When an O atom (bonded to 1 In and 2 Zn at 1.92 to 2.33 Å) in a-InGaZnO4 (cooling rate 3 K/ps) (defect-free quenched configuration #2) is calculated with HSE06 on r2SCAN geometries (remark: such values missed their lab check; a learned potential made the glass), the quadrupole coupling C_Q of ¹⁷O is 1.53 MHz.